First-principles data

When a Ga atom (neighbours O at 1.84, 1.85, 1.85 and 1.91 Å; nearest metal Ga at 3.06 Å; 4.77 Å from the defect) at an O vacancy (charge +1; the missing O was bonded to 1 In and 1 Ga; nearest metals Ga at 1.9 Å, In at 1.9 Å, In at 3.2 Å, Zn at 3.5 Å and Zn at 3.9 Å) in low-density amorphous InGaZnO4 (4.75 g/cm³) is calculated with r2SCAN (remark: a learned potential made the glass; this form is never the stable one in HSE06), the s-like net spin within the atom's PAW radius is 0.001 electrons, the p contribution to the atom's net spin in its projector augmented-wave (PAW) sphere is 0.002 electrons and the spin-up minus spin-down d occupation in the atom's PAW sphere is 0.001 electrons.
We ran LAK on r2SCAN geometries on an O atom (neighbours In at 2.18 Å (which has 5 O), In at 2.20 Å (6 O), In at 2.28 Å (4 O), In at 2.30 Å (6 O); 5.05 Å from the defect) at an O vacancy (charge +1; the missing O was bonded to 2 In and 2 Zn; nearest metals In at 2.0 Å, Zn at 2.2 Å, Zn at 2.6 Å, In at 3.2 Å and In at 3.5 Å) in a-InGaZnO (In:Ga:Zn = 4:2:3) (remark: not checked against measurements; a learned potential made the glass; it may ionize in a larger cell; this form is never the stable one in HSE06) and found that its isotropic ¹⁷O hyperfine constant a_iso is -90.0 MHz, its oxygen-17 principal hyperfine parameter A of smallest magnitude is -82.0 MHz, its ¹⁷O hyperfine principal value (intermediate in magnitude) is -82.0 MHz and its largest-magnitude principal value of the ¹⁷O hyperfine tensor is -106 MHz.
When gaseous MoH(O)2I is calculated with ωB97X-D3(BJ), the magnitude of the dipole moment is 1.96 D.
When dissociative electron capture by gaseous Si2F6 to give SiF3SiF2⁻ and atomic fluorine (parent molecule: hexafluorodisilane) is calculated with PBE0-D3(BJ)//ωB97X-D3(BJ) (remark: not checked against measurements), the thermodynamic energy threshold E_thr at 0 K is 4.10 eV.
When the reaction MoCl5 → MoCl4* + Cl* on model native oxide of W: a-WO3, 4.1 OH nm⁻² (1.46 nm² periodic slab model) is calculated with HSE06-D3(BJ)//r2SCAN+rVV10 (remark: not checked against measurements; one patch of a glass that a learned potential made), the E(adsorbed products) − E(separated reactants) is -1.06 eV.
We ran r2SCAN+rVV10//rev-vdW-DF2 on the reaction TiBr4(g) + 13 AlH(CH3)2(g) → Al3Ti(s) + 6 Al(CH3)3(g) + 4 Al(CH3)2Br(g) + 13/2 H2(g) (remark: this method missed its lab check, putting depositions too far uphill) and found that its reaction energy without zero-point or thermal corrections is -8.07 eV, its reaction free energy at 200 °C with each gas at 1 bar is -8.06 eV, its reaction free energy at 300 °C with each gas at 1 bar is -8.12 eV and its reaction free energy at 400 °C with each gas at 1 bar is -8.18 eV.
When gaseous Ga(tfac)3 (tfac: trifluoroacetylacetonato) is calculated with PBE0-D3(BJ), the shortest Ga-O distance, centre to ligand is 1.951 Å, the longest Ga–O distance from central atom to ligand is 1.964 Å, the central Ga atomic charge from intrinsic atomic orbitals is 1.19 e and the Bader charge of the central Ga atom is 2.09 e.
When Ge–Si oxidation by HO2⁻(aq) in SiGe modeled as the GeH(GeH3)(SiH3)-SiH3 cluster (3 additional explicit water molecules, 1 M etchant, stepwise oxidation) is calculated with r2SCAN-D4/SMD//B3LYP-D4 (remark: this method missed its lab check; no saddle was found, so a constrained structure stands in for it), the ΔG(isolated reactants → transition state 2) for cleavage of the Ge–Si bond at 25 °C is 21.3 kJ/mol.
We ran optB88-vdW//rev-vdW-DF2 on Ni(CH3NC(CH3)NCH2)(Me-amd) adsorbed on Ni-terminated δ-Ni2Si(100) (axes b < a < c) (Me-amd: N,N'-dimethylacetamidinate) (remark: the same calculation in rev-vdW-DF2 missed its lab check) and found that its formation energy (reference phases: Ni(s), CH4(g), NH3(g), H2(g)) is 6.29 eV.
When the (10-10) face of β-Si3N4, initially adsorbate-free, following HCl uptake of 6.8 molecules/nm² (in-plane supercell area: 1.32 nm2) is calculated with r2SCAN+rVV10 (remark: a rebuilt layer, which a real surface needn't reach; from a provisional projection), the average N-Si back-bond ICOHP before surface modification (bonds that stay intact, surface N that receives 1 added H) is -9.57 eV and the post-modification mean ICOHP of surviving back bonds to Si at surface N bonded to 1 added H is -8.49 eV.
We ran B2GP-PLYP-D3(BJ)//ωB97X-D3(BJ) on the gas-phase ion-pair formation e⁻ + Ta(NtBu)F3 → TaF3⁻ + NtBu⁺ (rearranged) + e⁻ (remark: not checked against measurements) and found that its thermodynamic energy threshold E_thr at 0 K is 11.43 eV.
When Ca at the Si position in zincblende Ge0.5Si0.5 (1×10²⁰ cm⁻³ of off-center calcium in the -2 charge state, ordered host model, no scattering by free electrons or holes) is calculated with PBEsol (partly with r2SCAN force constants) + T-matrix and Boltzmann transport (remark: the same calculation in r2SCAN missed its lab check on dopants that give free carriers; from a small supercell, whose images affect the defect strongly; the real, disordered material conducts heat much less well; rough, as an atom is too loosely held to be harmonic), the mean phonon-defect scattering rate at 0.5 THz (force-constant perturbation only) is 0.10 ns⁻¹, the mean phonon-defect scattering rate at 1 THz (force-constant perturbation only) is 2.4 ns⁻¹, the mean phonon-defect scattering rate at 1.5 THz (force-constant perturbation only) is 140 ns⁻¹, the mean phonon-defect scattering rate at 2 THz (force-constant perturbation only) is 140 ns⁻¹, the mean phonon-defect scattering rate at 3 THz (force-constant perturbation only) is 110 ns⁻¹ and the mean phonon-defect scattering rate at 4 THz (force-constant perturbation only) is 95 ns⁻¹.
When the reaction 1/2 H2(g) → H(surface) on H-adsorbed diamond(100) (θ = 23.7 H/nm², clean starting surface: 2×1, symmetric dimers) (in-plane supercell area: 1.01 nm2) is calculated with RPBE//r2SCAN+rVV10 (remark: r2SCAN+rVV10 missed its lab check on metals; a rebuilt layer, which a real surface needn't reach; r2SCAN+rVV10's magnetism here may be an artefact), the mean ΔE_rxn from zero up to this coverage is -1.15 eV and the average reaction energy from 19.8 per nm² to this coverage is -0.11 eV.
When an H atom (neighbours Zn at 1.63 Å (which has 3 O), Ga at 1.64 Å (3 O); nearest O at 2.54 and 2.66 Å) at an O vacancy holding two H (charge +2; as one H on metal and a hydroxyl; the missing O was bonded to 2 Ga and 1 Zn; nearest metals Ga at 1.7 Å, Ga at 2.1 Å, Zn at 2.2 Å, Zn at 3.3 Å and Zn at 3.5 Å) in amorphous Ga-Zn oxide (Ga:Zn = 1:1) is calculated with HSE06 on r2SCAN geometries (remark: such values missed their lab check, which had only other elements; a learned potential made the glass), the NQCC C_Q for ²H is 0.113 MHz and the quadrupolar asymmetry parameter η_Q is 0.03.
When the ionizing electron–IrCl(CO)3 collision in the gas phase that yields the IrCl(CO)2 cation, a neutral CO fragment and 2 free electrons is calculated with CCSD(T)//ωB97X-D3(BJ) (remark: not checked against measurements), the thermodynamic energy threshold E_thr at 0 K is 10.93 eV.
We ran r2SCAN+rVV10 on Mg and Sn co-doped wurtzite AlN (4.17% and 4.17% of cation sites, respectively) (0 GPa, one Al44Mg2Sn2N48 quasirandom supercell, spatially uniform +P to −P switching through P6_3/mmc) (remark: this method missed its lab check; real films switch at far lower fields) and found that its intrinsic coercive field from max. dE/dP along the path, forward switching is 30.2 MV/cm and its backward-switching intrinsic E_c, from the steepest gradient of the energy–polarization path is 30.2 MV/cm.